- Fe3TiO6 (C2/m, #12): r2SCAN+U bulk modulus 121 GPa
- CoAl2Si2 (C2/m): r²SCAN magnetic moment 0.00 μB per atom
- BaPF (P2_1/m, #11): HSE06 theoretical band gap 0.73 eV
- YMgCl4 (P-3m1, #164): r2SCAN+rVV10 (remark: the magnetic order is undecided) magnetic moment 0.00 μB per atom
- Sr2AlSbO5 (P21/c): r²SCAN formation energy -2.71 eV per atom
- Ca2Si3S (R-3m, #166): r²SCAN density 2.45 g/cm³, energy above competing phases 24 meV/atom, cohesive energy 4.53 eV/atom
- TiMnSi (Pnma, #62), (013) surface plane: r²SCAN surface energy 2.19 J/m²
- AuIrO4 (R-3m): r²SCAN formation energy -0.48 eV per atom